Computed values

r²SCAN run on Ba3Ge6O12N2 (P-3) finished: clamped-ion dielectric permittivity ε(∞) = 3.31, ionic contribution to the dielectric constant = 8.54, optical refractive index = 1.82, birefringence = 0.010, normal-incidence reflectance below the band gap = 0.085, electronic polarizability volume = 36.2 Å³ per formula unit
r2SCAN+rVV10 run on Ba3Se4I2 (C2/c) finished: average phonon frequency of the Ba atoms = 83 cm-1, average phonon frequency of the Se atoms = 127 cm-1, average phonon frequency of the I atoms = 62 cm-1
r2SCAN + SOC run on arsenopyrite-type rhodium diantimonide (remark: The undoped crystal's own electrons and holes change the coefficient by 10 μV/K or more up to 10¹⁹ per cm³ at 300 K, up to 10²⁰ at 600 K and up to 10²⁰ at 900 K, and the second set's often at heavier doping and lower temperature too. Those values, of which some even have their sign reversed, hang on the gap, and on giving electrons and holes the same relaxation time. HSE06 gives these bands a gap of 0.14 eV) finished: intrinsic conductivity per unit relaxation time (σ/τ) along the best-conducting principal axis at T = 300 K = 0.72 ×10¹⁸ per Ω m s, intrinsic conductivity per unit relaxation time (σ/τ) along the best-conducting principal axis at T = 600 K = 5.1 ×10¹⁸ per Ω m s, intrinsic conductivity per unit relaxation time (σ/τ) along the best-conducting principal axis at T = 900 K = 13 ×10¹⁸ per Ω m s, undoped σ/τ along the second-best conducting axis at 300 K = 0.45 ×10¹⁸ per Ω m s, undoped σ/τ along the second-best conducting axis at 600 K = 3.3 ×10¹⁸ per Ω m s, undoped σ/τ along the second-best conducting axis at 900 K = 9.5 ×10¹⁸ per Ω m s
r2SCAN+U and HSE06 run on Mg3FeSi2O8 (Pmc21) finished: clamped-ion dielectric permittivity ε(∞) = 2.86, ionic contribution to the dielectric constant = 4.48, optical refractive index = 1.69, birefringence = 0.019, normal-incidence reflectance below the band gap = 0.066, electronic polarizability volume = 13.4 Å³ per formula unit
r2SCAN + SOC run on CaAu2GeSe4 (I222) (remark: The undoped crystal's own electrons and holes change the coefficient by 10 μV/K or more up to 10¹⁸ per cm³ at 900 K, and the second set's often at heavier doping and lower temperature too. Those values hang on the gap, and on giving electrons and holes the same relaxation time. r2SCAN usually makes a gap too narrow. HSE06 gives these bands a gap of 1.52 eV) finished: undoped electrical conductivity over relaxation time at 600 K = 9.7e-05 ×10¹⁸ per Ω m s, undoped electrical conductivity over relaxation time at 900 K = 0.0062 ×10¹⁸ per Ω m s
r2SCAN + SOC run on Zn2SnSiAs4 (I-42m), p-type carriers (remark: The undoped crystal's own electrons and holes change the coefficient by 10 μV/K or more up to 10¹⁹ per cm³ at 600 K and up to 10¹⁹ at 900 K, and the second set's often at heavier doping and lower temperature too. Those values, of which some even have their sign reversed, hang on the gap, and on giving electrons and holes the same relaxation time. r2SCAN usually makes a gap too narrow. HSE06 gives these bands a gap of 0.69 eV) finished: S at carrier concentration 1e+18 cm⁻³ and T = 300 K = 391 μV/K, S at carrier concentration 1e+19 cm⁻³ and T = 300 K = 230 μV/K, S at carrier concentration 1e+20 cm⁻³ and T = 300 K = 107 μV/K, S at carrier concentration 1e+21 cm⁻³ and T = 300 K = 41 μV/K
HSE06 + SOC run on KAl(BH4)4 (Fddd), holes finished: S at carrier concentration 1e+18 cm⁻³ and T = 900 K = 831 μV/K, S at carrier concentration 1e+19 cm⁻³ and T = 900 K = 632 μV/K, S at carrier concentration 1e+20 cm⁻³ and T = 900 K = 434 μV/K, S at carrier concentration 1e+21 cm⁻³ and T = 900 K = 239 μV/K
r2SCAN + SOC run on ZrTi2N4 (Cmcm), electrons (remark: The undoped crystal's own electrons and holes change the coefficient by 10 μV/K or more up to 10²⁰ per cm³ at 300 K, up to 10²¹ at 600 K and up to 10²¹ at 900 K, and the second set's often at heavier doping and lower temperature too. Those values, of which some even have their sign reversed, hang on the overlap, and on giving electrons and holes the same relaxation time. r2SCAN can close a real gap. HSE06 gives these bands no gap) finished: largest ratio of power factor to scattering time at 300 K = 1.1 ×10¹⁰ W/(m K² s), largest ratio of power factor to scattering time at 600 K = 3.3 ×10¹⁰ W/(m K² s), largest ratio of power factor to scattering time at 900 K = 6.1 ×10¹⁰ W/(m K² s)
r2SCAN+rVV10 and r2SCAN run on Ba2SrS3 (P-3m1) finished: band center of the strongest IR absorption = 162 cm-1, absolute infrared intensity of the most intense band = 1232 km/mol, total IR intensity = 2184 km/mol, highest LO frequency of the IR-active modes = 269 cm-1
r2SCAN+rVV10 run on Bi2SnTe4 (R-3m) finished: average phonon frequency of the Bi atoms = 67 cm-1, average phonon frequency of the Sn atoms = 77 cm-1, average phonon frequency of the Te atoms = 90 cm-1
r²SCAN run on Ba3In2O6 (I4/mmm) (remark: without LO-TO splitting) finished: top zone-centre optical mode = 567 cm-1
HSE run on BaSr5O6 (C2/m) finished: clamped-ion dielectric permittivity ε(∞) = 3.43, optical refractive index = 1.85, birefringence = 0.001, normal-incidence reflectance below the band gap = 0.089, electronic polarizability volume = 22.9 Å³ per formula unit
r²SCAN run on EuAl3(BO3)4 (europium aluminum borate) (C2) finished: average on-site harmonic force constant for europium = 213 N/m, average on-site harmonic force constant for aluminum = 306 N/m, average on-site harmonic force constant for boron = 631 N/m, average on-site harmonic force constant for oxygen = 373 N/m
r²SCAN run on SrAg6O4 (Pnna) finished: single-axis rms displacement u_rms (Ag, 0 K) = 0.048 Å, single-axis rms displacement u_rms (Sr, 0 K) = 0.042 Å, single-axis rms displacement u_rms (O, 0 K) = 0.063 Å
r²SCAN run on melilite-type Sm2Be2GeO7 finished: ε(0) = 11.3
r²SCAN run on FeCr2Se4 (C2/m) finished: dω/dP of the highest-frequency phonon = 3.7 cm-1/GPa, mode Grüneisen parameter γ(ω_max) = 0.84, lowest Grüneisen parameter among modes from 50 cm-1 upward = 0.3, bulk modulus (K) = 64 GPa
r²SCAN run on PdGaCrO6 (P42nm), at T = 300 K finished: median phonon mean free path for heat conduction = 68 nm, median phonon group velocity (heat-carrying modes) = 4.3 km/s, thermal-conductivity-weighted median phonon lifetime = 15 ps
r2SCAN + SOC run on Cs2Pt (P63/mmc), electrons finished: S at carrier concentration 1e+18 cm⁻³ and T = 600 K = -734 μV/K, S at carrier concentration 1e+19 cm⁻³ and T = 600 K = -536 μV/K, S at carrier concentration 1e+20 cm⁻³ and T = 600 K = -338 μV/K, S at carrier concentration 1e+21 cm⁻³ and T = 600 K = -144 μV/K
r²SCAN run on SrLa2S2F4 (I4/mmm) finished: band center of the strongest IR absorption = 190 cm-1, absolute infrared intensity of the most intense band = 1822 km/mol, total IR intensity = 3402 km/mol, highest LO frequency of the IR-active modes = 393 cm-1
r2SCAN + SOC run on CdZnO2 (Pmn21), p-type carriers (remark: The undoped crystal's own electrons and holes change the coefficient by 10 μV/K or more up to 10¹⁹ per cm³ at 600 K and up to 10²⁰ at 900 K, and the second set's often at heavier doping and lower temperature too. Those values, of which some even have their sign reversed, hang on the gap, and on giving electrons and holes the same relaxation time. r2SCAN usually makes a gap too narrow. HSE06 gives these bands a gap of 1.47 eV) finished: S at carrier concentration 1e+18 cm⁻³ and T = 600 K = -168 μV/K, S at carrier concentration 1e+19 cm⁻³ and T = 600 K = 450 μV/K, S at carrier concentration 1e+20 cm⁻³ and T = 600 K = 357 μV/K, S at carrier concentration 1e+21 cm⁻³ and T = 600 K = 175 μV/K
r²SCAN run on CuMg2GaS4 (I-42m) finished: linear strain along a (%) per 1% increase in volume = 0.36, percentage change in lattice constant c for a volume change of 1% = 0.29
HSE run on Ba3GeO4 (Pmn21) finished: clamped-ion dielectric permittivity ε(∞) = 3.88, optical refractive index = 1.97, birefringence = 0.105, normal-incidence reflectance below the band gap = 0.107, electronic polarizability volume = 19.1 Å³ per formula unit
r²SCAN run on Fe3Ni2 (P4/mmm) finished: dω/dP of the highest-frequency phonon = 3.2 cm-1/GPa, mode Grüneisen parameter γ(ω_max) = 1.95, lowest Grüneisen parameter among modes from 50 cm-1 upward = 1.55, bulk modulus (K) = 187 GPa [lab value: Fe0.60Ni0.40 (alloy, Fm-3m): bulk modulus = 129 GPa (paramagnetic-state modulus)]
r²SCAN run on Na2BeGeO4 (P21/c) finished: formation energy per atom = -2.21 eV/atom